Calculated properties

MnGeBr4 (space group C2/m) / r²SCAN+U+rVV10 / calculated Eg^dir: 3.01 eV
Ac2ReO5 (space group I4/m) / r2SCAN meta-GGA / heat of formation: -3.1 eV per atom
Ga5Al2 (space group P4/mbm) / r2SCAN meta-GGA / imaginary part of the dielectric constant due to interband transitions at 0.5 eV: 242 / imaginary part of the dielectric constant due to interband transitions at 0.75 eV: 167 / imaginary part of the dielectric constant due to interband transitions at 1 eV: 92 / imaginary part of the dielectric constant due to interband transitions at 1.25 eV: 57 / imaginary part of the dielectric constant due to interband transitions at 1.5 eV: 41 / imaginary part of the dielectric constant due to interband transitions at 2 eV: 20
CaAg10In2 (space group Fmmm) / r2SCAN meta-GGA / per-atom electron population of the occupied Ag(4d) states: 9.9 / EF-referenced center of mass of the occupied Ag 4d partial DOS: -4.90 eV / per-atom electron population of the occupied In(5s) states: 1.2 / EF-referenced center of mass of the occupied In 5s partial DOS: -6.29 eV / per-atom electron population of the occupied In(5p) states: 2.7 / EF-referenced center of mass of the occupied In 5p partial DOS: -3.41 eV